DFT results

Compound  Symmetry  Case  experimental value  Theory  Remark  Work function [eV]
VFeGa  -  (110) thin film, thickness: approx. 10 Å  -  r2SCAN  -  4.71
IrIn₂  I4/mcm  (101) face, 6.4-Å-thick slab  -  HSE06  -  4.50
Ti₂Ni₃Cu₃  R32  (101̄0) face, 9.8-Å-thick slab  -  LDA  -  4.32
ScHfP2  R-3m  (10-10) surface, 10.6 Å film  -  r2SCAN  -  4.11
LaScP  I4/mmm  (100) face, 6.3-Å-thick slab  -  r2SCAN  -  3.00
Cr₂Mn  P3̄m1  (0001) face, 12.2-Å-thick slab  -  HSE06  doubtful  4.11
copper germanide  P6₃/mmc  (101̄1) face, 12.2-Å-thick slab  Cu3Ge (ε1, orthorhombic, Pmmn): work function 4.47 eV (film, epitaxial on c-plane sapphire, average, calibrated against HOPG, KPFM)  HSE12s  -  4.36
Ti₂Ta₂Nb₂C₃  C2/m  (001) face, 7.2-Å-thick slab  -  r2SCAN  -  4.60
Ti₂NbRu₆Al₃  P3̄m1  (101̄0) face, 3.7-Å-thick slab  -  r2SCAN  -  4.26
Zr5TaZn4  P4/mmm  (110) surface, 4.7 Å film  -  PBEsol  doubtful: this method may have relaxed the cell to another structure than the given one  4.10
Ca₃MgAg₂  P4/mmm  (101) face, 10.4-Å-thick slab  -  vdW-DF-cx  -  2.44
V₃Ga₂  -  (100) thin film, ~10 Å thick, outermost Ga replaced by In  -  HSE06  -  4.40
SrBiAs  Cmcm  (001) face, 4.3-Å-thick slab  -  PBEsol  -  3.84
PdNi₄  I4/mmm  (110) face, 9.0-Å-thick slab  -  HSE06  doubtful  4.55
Zr₂Co₂Cu  P4/mbm  (100) face, 13.2-Å-thick slab  -  r2SCAN  -  3.55
ordered ScTe₀.₅Se₀.₅  P6̄m2  (112̄0) face, 5.8-Å-thick slab  -  HISS  doubtful  3.09
Pd₄Ni₂Ge₂Si  Amm2  (010) face, 10.9-Å-thick slab  -  N12  -  4.26
Sr5MgIn4  P4/mmm  (110) surface, 8.6 Å film  -  r2SCAN  -  3.19
Ba₂Sr₇  P3̄m1  (0001) face, 12.3-Å-thick slab  -  r²SCAN+D3(BJ)+SOC  -  2.54
MgCo₅Ga₄  P4/mmm  (110) face, 6.1-Å-thick slab  -  PBEsol  -  4.72
Au₂CuSn₃  C2/m  (100) face, 6.5-Å-thick slab  -  PBEsol  doubtful  4.53
HfSTe  P3m1  sheet, 2 layers  -  TM  -  4.65
Ta₈Nb₃  C2/m  (110) face, 8.9-Å-thick slab  -  HSE06  -  4.12
SmAsTe  Pnma  (010) face, 8.1-Å-thick slab  -  PBEsol  -  4.05